According to r2SCAN, interstitial B at the coincidence interface of RuAl(110) with Ti-terminated TiN(111) (one solute atom per 1.64 nm², matched at 13:21 surface cells, rotated by 11.3°, TiN strained by 1.7% and -1.2%) (remark: not checked against measurements; an idealized interface, with no sites tried inside the TiN; the conductor would break within itself first) has an energy to move a solute from an interstitial site in bulk RuAl to the TiN fracture surface (negative if bound) of -0.11 eV.
At the r2SCAN level, nitrogen interstitial at the coincident-site interface joining RuAl(110) to the Ta-terminated WC-type TaN(0001) face (one solute atom per 1.51 nm², matched at 6:10 surface cells, rotated by 24.7°, TaN strained by 1.6% and -0.5%) (remark: not checked against measurements; an idealized interface, with no sites tried inside the TaN; its electronic state is unsure; the host has moments that may be an artifact; the conductor would break within itself first) shows a free-surface segregation energy (interstitial, bulk RuAl reference, solute on the RuAl fracture face, negative = binding) of -1.39 eV.
At the r2SCAN level, interstitial C at the RuAl(110)/Si-terminated 3C-SiC(111) interface (one solute atom per 1.64 nm², matched at 13:20 surface cells, rotated by 16.1°, SiC strained by 0.8% and -1.3%) (remark: not checked against measurements; an idealized interface, with no sites tried inside the SiC; the host has moments that may be an artifact; includes a transfer of charge that parted faces wouldn't have) shows an energy to move a solute from an interstitial site in bulk RuAl to the SiC fracture surface (negative if bound) of -0.84 eV.